DFT results

Calculations on neutral V_Cs in cesium scandium silver chloride (Cs2ScAgCl6) [Fm-3m, #225] (30-atom cell, from the pure elements) with PET-OMat-S+D3(BJ) (machine-learned potential) yield a defect formation energy of 5.02 eV.

With rVV10, we obtain for neutral V_Se (next to 2 Mo and 1 W) in ordered W0.5Mo0.5Se2 [Pmma, #51] (24-atom cell, from the pure elements) a defect formation energy of 2.87 eV.

With DFT (PBEsol), we obtain for a neutral Mg-on-Al antisite in MgInAlO4 [R3m] (28-atom cell, from the pure elements) a defect formation energy of 3.08 eV.

With MACE-MPA-0 (machine-learned potential), we obtain for a neutral N vacancy (site 4 of 8) in C3Si3N8 [Pm] (42-atom cell, from the pure elements) a defect formation energy of -0.08 eV.

With LAK, we obtain for a neutral Sb vacancy in SbAs [R3m] (32-atom cell, As-rich) (remark: doubtful: it includes the strain energy of another functional's geometry) a defect formation energy of 1.14 eV.

With PBE+D3(BJ), we obtain for neutral Se_S (site 2 of 3) in ordered WS1.5Se0.5 [P3m1, #156] (24-atom cell, from the pure elements) a defect formation energy of 0.62 eV.

With DFT-LDA, we obtain for a neutral N vacancy in Ca2NBr [R-3m] (under +2.25% of biaxial strain in the (0001) plane (on the ordered crystal's own axes), 28-atom cell, from the pure elements) (remark: doubtful: it includes the strain energy of another functional's geometry) a defect formation energy of 4.52 eV.

Calculations on neutral V_Cl in H12CrN4Cl2I [C2/m, #12] (40-atom cell, from the pure elements) with DFT-LDA (remark: doubtful: it includes the strain energy of another functional's geometry) yield a defect formation energy of 3.42 eV.

With DFT (PBEsol), we obtain for neutral V_S in pyrite-type copper disulfide (24-atom cell, S-rich) a defect formation energy of 1.58 eV.

With MACE-MPA-0 (machine-learned potential), we obtain for a neutral Ti vacancy in 1T-TiS2 [P-3m1] (under +3% of biaxial strain in the (0001) plane, 27-atom cell, S-rich) (remark: doubtful: it includes the strain energy of another functional's geometry) a defect formation energy of 2.70 eV.

With PBE+D3(BJ), we obtain for a neutral Cu interstitial in Ga2TeSe [P63mc] (72-atom cell, from the pure elements) (remark: doubtful) a defect formation energy of 1.30 eV.

With SevenNet-0 (machine-learned potential), we obtain for neutral H_i in ordered Sn0.75Ge0.25O2 [Immm, #71] (24-atom cell, from the pure elements) a defect formation energy of 0.38 eV.

Calculations on neutral V_Si in strontium platinum silicide (SrPtSi) [P213, #198] (24-atom cell, from the pure elements) with PET-OMAD-S (machine-learned potential) yield a defect formation energy of 2.58 eV.

With DFT-LDA, we obtain for neutral V_Te (next to 2 Bi and 1 Sb) in a sheet of BiSbSeTe2 (20-atom cell, from the pure elements) (remark: doubtful: it includes the strain energy of another functional's geometry) a defect formation energy of 1.41 eV.

Calculations on a neutral Ta vacancy in HfTa2Ge6 [C222] (36-atom cell, from the pure elements) with PET-OMat-S (machine-learned potential) yield a defect formation energy of 2.66 eV.

Calculations on neutral Co_Al (site 1 of 2) in intermetallic CoPt2NiAl4 [Amm2, #38] (under +1.5% of biaxial strain in the (001) plane (on the ordered crystal's own axes), 32-atom cell, from the pure elements) with DFT (PBEsol) yield a defect formation energy of 1.71 eV.

With DFT (PBE), we obtain for neutral Al_i in fluorite-type Al2Cu (24-atom cell, Al-rich) (remark: doubtful: it includes the strain energy of another functional's geometry) a defect formation energy of 1.00 eV.

Calculations on a neutral Hf vacancy (site 3 of 3) in Hf3SSe5 [P3m1] (63-atom cell, from the pure elements) with DFT (PBE) (remark: doubtful: it includes the strain energy of another functional's geometry) yield a defect formation energy of 6.88 eV.

Calculations on a neutral O vacancy (site 1 of 2) in IrO2 [Cmmm] (under +1% of biaxial strain in the (110) plane, 24-atom cell, O-rich) with DFT (PBE) (remark: doubtful: it includes the strain energy of another functional's geometry) yield a defect formation energy of 3.14 eV.

With rVV10, we obtain for neutral V_Se (next to 3 Bi) in MnBi2Se2Te2 [P1, #1] (28-atom cell, from the pure elements) a defect formation energy of 1.59 eV.

Calculations on neutral V_Zn in beryllium zinc oxide (Be3ZnO4) [I-42m, #121] (under +0.5% of biaxial strain in the (001) plane, 32-atom cell, from the pure elements) with DFT (PBEsol) yield a defect formation energy of 5.11 eV.

Calculations on neutral Sb_i in strontium zirconium palladium antimonide (SrZrPd2Sb2) [R3m, #160] (24-atom cell, from the pure elements) with r2SCAN meta-GGA (remark: doubtful: it includes the strain energy of another functional's geometry) yield a defect formation energy of 3.51 eV.

Calculations on neutral V_W (site 3 of 3) in tungsten molybdenum nitride (W5MoN6) [Pmm2, #25] (24-atom cell, from the pure elements) with DFT (PBE) yield a defect formation energy of -1.86 eV.

Calculations on a neutral Mo-on-Se antisite (site 3 of 7) in W3MoSe7Te [Cm] (24-atom cell, from the pure elements) with DFT (PBE) (remark: doubtful: it includes the strain energy of another functional's geometry) yield a defect formation energy of 4.92 eV.